dissociation of adsorbed cyclo[C(CH3)(SiCl2)CHCHCHCH] into adsorbed MeCp and adsorbed SiCl2 on Si-terminated HfSi(210), with axes b < c < a by r2SCAN+rVV10//rev-vdW-DF2 (remark: the same calculation in rev-vdW-DF2 missed its lab check) -> barrier height from the adsorbed reactant to the transition state 0.59 eV
monoclinic zirconium oxide, Ta–La defect pair (Ta_Zr–La_Zr), charge -1, spin 1/2, about C1 symmetry, nucleus: Zr with 7 O at 2.02 to 2.29 Å, 3.96 Å from the atom with the most spin by r2SCAN on HSE06 geometries (remark: not checked against measurements) -> e²qQ/h (⁹¹Zr) -30.5 MHz